Computed values

amorphous In-Ga-Zn oxide (In:Ga:Zn = 5:1:6), O atom (neighbours Zn at 1.88 Å (which has 4 O), Zn at 2.00 Å (5 O), In at 2.13 Å (7 O), Zn at 2.32 Å (5 O)), defect-free, quenched sample 1, 1 eV broadening, energy scale calibrated to ZnO's measured peak; LAK with a full core hole on r²SCAN geometries (remark: not checked against measurements; a learned potential made the glass); O K-edge XAS peak cross-section (1st of 3 peaks) 0.94 Mb; O K-edge absorption cross section at the 2nd of 3 peaks 0.72 Mb; photoabsorption cross-section σ at the 3rd of 3 O K-edge peaks 0.52 Mb